Simulation summary

## NpKRb2Cl6 [P21/c, #14]
r2SCAN+rVV10 shifted to the HSE06 gap results
threshold energy for direct absorption of 1 per micrometer: 5.00 eV
calculated absorption edge offset above E_g: 1.18 eV
threshold energy for direct absorption of 10 per micrometer: 5.07 eV
α_direct at λ = 589 nm: 0.00 per μm
maximum theoretical PV efficiency for a 0.5-micrometer-thick absorber (direct absorption only): 0.0 %

## CoCsO2 [Cmce, #64]
r2SCAN+U shifted to the HSE06 gap results
threshold energy for direct absorption of 1 per micrometer: 3.09 eV
calculated absorption edge offset above E_g: 0.08 eV
threshold energy for direct absorption of 10 per micrometer: 3.20 eV
α_direct at λ = 589 nm: 0.00 per μm
maximum theoretical PV efficiency for a 0.5-micrometer-thick absorber (direct absorption only): 3.6 %

## C11H14N2O3 [P1, #1]
r2SCAN+rVV10 shifted to the HSE06 gap results
threshold energy for direct absorption of 1 per micrometer: 3.45 eV
calculated absorption edge offset above E_g: 0.02 eV
threshold energy for direct absorption of 10 per micrometer: 3.47 eV
α_direct at λ = 589 nm: 0.00 per μm
maximum theoretical PV efficiency for a 0.5-micrometer-thick absorber (direct absorption only): 1.5 %

## Cr2Ge2O7 [C2/m, #12]
r2SCAN+U shifted to the HSE06 gap results
threshold energy for direct absorption of 1 per micrometer: 4.42 eV
calculated absorption edge offset above E_g: 0.16 eV
threshold energy for direct absorption of 10 per micrometer: 4.54 eV
α_direct at λ = 589 nm: 0.00 per μm
maximum theoretical PV efficiency for a 0.5-micrometer-thick absorber (direct absorption only): 0.0 %

## C8H8ClNO2 [P21]
r2SCAN+rVV10 shifted to the HSE06 gap results
threshold energy for direct absorption of 1 per micrometer: 3.59 eV
calculated absorption edge offset above E_g: 0.19 eV
threshold energy for direct absorption of 10 per micrometer: 3.60 eV
α_direct at λ = 589 nm: 0.00 per μm
maximum theoretical PV efficiency for a 0.5-micrometer-thick absorber (direct absorption only): 0.8 %

## RbInSe2O6 [Pnma, #62]
r2SCAN shifted to the HSE06 gap results
threshold energy for direct absorption of 1 per micrometer: 5.22 eV
calculated absorption edge offset above E_g: 0.39 eV
threshold energy for direct absorption of 10 per micrometer: 5.77 eV
α_direct at λ = 589 nm: 0.00 per μm
maximum theoretical PV efficiency for a 0.5-micrometer-thick absorber (direct absorption only): 0.0 %

## 1:2 ordered perovskite barium calcium tantalate
r2SCAN shifted to the HSE06 gap results
threshold energy for direct absorption of 1 per micrometer: 5.21 eV
calculated absorption edge offset above E_g: 0.36 eV
threshold energy for direct absorption of 10 per micrometer: 5.54 eV
α_direct at λ = 589 nm: 0.00 per μm
maximum theoretical PV efficiency for a 0.5-micrometer-thick absorber (direct absorption only): 0.0 %

## SnCdMg2Cl8 [P2/m, #10]
r2SCAN+rVV10 shifted to the HSE06 gap results
threshold energy for direct absorption of 1 per micrometer: 4.28 eV
calculated absorption edge offset above E_g: 0.54 eV
threshold energy for direct absorption of 10 per micrometer: 4.29 eV
α_direct at λ = 589 nm: 0.00 per μm
maximum theoretical PV efficiency for a 0.5-micrometer-thick absorber (direct absorption only): 0.0 %

## Ti2Pb2K2O7 [P-3, #147]
r2SCAN shifted to the HSE06 gap results
threshold energy for direct absorption of 1 per micrometer: 4.46 eV
calculated absorption edge offset above E_g: 0.37 eV
threshold energy for direct absorption of 10 per micrometer: 4.63 eV
α_direct at λ = 589 nm: 0.00 per μm
maximum theoretical PV efficiency for a 0.5-micrometer-thick absorber (direct absorption only): 0.0 %

## UCaBr6 [C2/c, #15]
r2SCAN+rVV10 shifted to the HSE06 gap results
threshold energy for direct absorption of 1 per micrometer: 3.09 eV
calculated absorption edge offset above E_g: 0.05 eV
threshold energy for direct absorption of 10 per micrometer: 4.75 eV
α_direct at λ = 589 nm: 0.00 per μm
maximum theoretical PV efficiency for a 0.5-micrometer-thick absorber (direct absorption only): 1.4 %

## KCuPO4 [P21]
r2SCAN shifted to the HSE06 gap results
threshold energy for direct absorption of 1 per micrometer: 3.89 eV
calculated absorption edge offset above E_g: 0.04 eV
threshold energy for direct absorption of 10 per micrometer: 3.97 eV
α_direct at λ = 589 nm: 0.00 per μm
maximum theoretical PV efficiency for a 0.5-micrometer-thick absorber (direct absorption only): 0.1 %

## UPdSrO6 [P-31c, #163]
r2SCAN shifted to the HSE06 gap results
threshold energy for direct absorption of 1 per micrometer: 3.10 eV
calculated absorption edge offset above E_g: 0.02 eV
threshold energy for direct absorption of 10 per micrometer: 3.93 eV
α_direct at λ = 589 nm: 0.00 per μm
maximum theoretical PV efficiency for a 0.5-micrometer-thick absorber (direct absorption only): 3.4 %